## VHf$_4$S$_8$Se$_2$ (Cm, No. 8)
PET-OMat-S (machine-learned potential) results
remark: doubtful: it includes the strain energy of another functional's geometry
energy of formation: -1.35 eV per atom

## NiZr$_6$Ge$_2$ (P$\bar{6}$2m, No. 189)
PET-OMat-S (machine-learned potential) results
energy of formation: -0.59 eV per atom

## Ba2NiB2O6 (C2/m)
PBEsol results
energy of formation: -2.39 eV per atom

## SnC2Si5 (P-42m)
PET-OMAD-S (machine-learned potential) results
remark: doubtful: it relaxed to a cell whose proportions differ from the given one's by over 8%
energy of formation: 0.33 eV per atom

## Ga$_2$In$_2$V (Fmmm, No. 69)
BEEF-vdW results
remark: doubtful: it includes the strain energy of another functional's geometry
energy of formation: 0.04 eV per atom

## InBi$_2$SbSTe$_5$ (Pm, No. 6)
r2SCAN+rVV10 results
remark: doubtful: it includes the strain energy of another functional's geometry
energy of formation: -0.28 eV per atom

## Al$_2$La$_8$Ge (C2/m, No. 12)
PBEsol results
energy of formation: -0.28 eV per atom

## W$_3$Ta$_4$Ti$_4$ (C2/m, No. 12)
HSE06 results
remark: doubtful: it includes the strain energy of another functional's geometry
energy of formation: 0.00 eV per atom

## Sn$_4$TiS$_9$Se (Cm, No. 8)
r2SCAN+D3(BJ) results
energy of formation: -0.74 eV per atom

## CaZrP2O8 (C2/m)
BEEF-vdW results
energy of formation: -2.86 eV per atom

## Zr2VCo3 (R-3m)
PBEsol results
energy of formation: -0.37 eV per atom

## CoMo$_3$ (Pm$\bar{3}$n, No. 223)
LDA results
remark: doubtful: it includes the strain energy of another functional's geometry
energy of formation: 0.07 eV per atom

## V$_2$Nb$_5$CN$_6$ (P3m1, No. 156)
mBEEF results
remark: doubtful: it includes the strain energy of another functional's geometry
energy of formation: -1.03 eV per atom

## ScSbS$_3$ (C2/m, No. 12)
LDA results
remark: doubtful: it includes the strain energy of another functional's geometry
energy of formation: -1.08 eV per atom

## Ir$_6$LaSr$_2$Si$_6$ (Fmmm, No. 69)
N12 results
remark: doubtful: it includes the strain energy of another functional's geometry
energy of formation: -0.96 eV per atom

## W3Ag2 (C2/m)
rMS-RPBEl results
remark: doubtful: it includes the strain energy of another functional's geometry
energy of formation: 0.63 eV per atom